HSE06+D3 gives Ca2PbCl6 (P-31m, No. 162) (P-31m atomic arrangement with 67% mixed pairs) a volume of 29.8 Å3/atom.